HfSi₄C₃Ge₂ (#119) (-3% uniaxial strain along [001], other dimensions held) was studied in PBEsol, where its average nearest-neighbor distance ⟨dNN⟩ equals 2.017 Å, its smallest first-neighbour distance of silicon equals 1.891 Å and its maximum first-shell Si–neighbour separation r_max equals 1.948 Å.

Within PBEsol, diamond (C) (+1% biaxial strain in the (111) plane, other dimensions held) is found to have an average nearest-neighbor distance ⟨dNN⟩ of 1.541 Å, a smallest first-neighbour distance of carbon of 1.541 Å and a maximum first-shell C–neighbour separation r_max of 1.553 Å.

Within PBE, MgCd₂Zn₃O₆ (#21) (+3% shear strain between [100] and [010]) is found to have an average nearest-neighbor distance ⟨dNN⟩ of 2.039 Å, a smallest first-neighbour distance of magnesium of 1.993 Å and a maximum first-shell Mg–neighbour separation r_max of 1.997 Å.

Within PBE, WMoN₂ (#156) (-3% biaxial strain in the (0001) plane, other dimensions held) is found to have an average nearest-neighbor distance ⟨dNN⟩ of 2.131 Å, a smallest first-neighbour distance of nitrogen of 2.109 Å and a maximum first-shell N–neighbour separation r_max of 2.212 Å.